[r²SCAN] Co3NiPd2 (Imma, #74): density ρ = 9.989 g/cm³, average nearest-neighbor distance = 2.524 angstrom, lattice parameter a = 3.440 angstrom, cell length b = 7.539 angstrom, lattice parameter c = 11.49 angstrom, mean bond length between the Co site and its 12 nearest neighbours = 2.606 angstrom
[DFT-LDA] Ge2MoTi3 (P-3m1, #164) (remark: doubtful: it includes the strain energy of another functional's geometry): E_form = -0.55 eV/atom